1. cubic InYScAl [No. 216]: rSCAN volume 23 A^3/atom
2. tetragonal Zr2As [No. 139], -2% strain applied along the [001] axis: mTASK DOS near EF (about ±0.2 eV) 0.518 states/eV per atom
3. cubic MnPt2Ga [No. 225]: PET-OMat-S (machine-learned potential) lowest Γ-point phonon frequency excluding acoustic modes (imaginary reported as negative) 68.92 cm^-1
4. cubic VCu3 [No. 225]: SevenNet-l3i5 (machine-learned potential) enthalpy of formation 0.2 eV atom⁻¹
5. trigonal VInAsF6 [No. 143]: mBJ electron band mass 2.14 mₑ
6. orthorhombic LuBr2I [No. 63]: hybrid DFT (HSE06) calculated Eg 3.5 eV
7. In3Al4As7 [R3m]: DFT-PBEsol volume 25 A^3/atom
8. hexagonal VNi5 [No. 189]: DFT-PBEsol DOS near EF (about ±0.2 eV) 1.062 states/eV per atom, polycrystalline shear modulus in the Voigt-Reuss-Hill approximation 90.70 GPa, polycrystalline Young's modulus (Hill) 241.7 GPa, elastic constant C11 372.5 GPa, elastic constant C12 195.3 GPa, elastic constant C13 148.3 GPa
9. rhombohedral Pb3SnS4 [No. 166], +1.2% isotropic strain within the (0001) plane: DFT-PBEsol energy difference ΔE with respect to the unstrained lattice 1.838 meV atom⁻¹, mean in-plane normal stress in the tension-positive convention 0.967 GPa
10. HfTiZn2 [Fm-3m]: DFT (r2SCAN) lowest Γ-point phonon frequency excluding acoustic modes (imaginary reported as negative) 171.0 cm^-1, e-ph coupling constant 0.091, mean free path of electrons at 300 K 17.49 nm
11. trigonal Mg2In2Se5 [No. 164]: rev-vdW-DF2 elastic constant C13 16.17 GPa, elastic constant C33 54.73 GPa, elastic constant C44 11.17 GPa, Poisson's ratio (Voigt–Reuss–Hill average) 0.301
12. tetragonal InGa2Al [No. 123]: DFT (r2SCAN) ρ 5.999 g/cm^3, average distance from each atom to its closest neighbor 3.006 Å, unit-cell edge length a 4.251 Å, c 4.309 Å, average nearest-neighbor distance at the 14-coordinate Al site 3.195 Å